Calculated properties

Crystal & System & Theory & Remark & Gallium-71 quadrupolar coupling C_Q [MHz] & Quadrupole asymmetry parameter η \\
\hline
amorphous InGaZnO4 of low density (5.53 g/cm³) & Ga atom (neighbours O at 1.83, 1.85 and 1.87 Å; H at 1.63 Å; nearest metal Ga at 3.10 Å; 1.63 Å from the defect) at an O vacancy holding one H (charge +1; as H on metal; the missing O was bonded to 1 Ga and 2 Zn; nearest metals Ga at 1.7 Å, Zn at 1.8 Å, Zn at 2.4 Å, Zn at 3.3 Å and Zn at 3.4 Å) & LAK on r²SCAN geometries & such values missed their lab check; a learned potential made the glass & -10.4 & 0.65 \\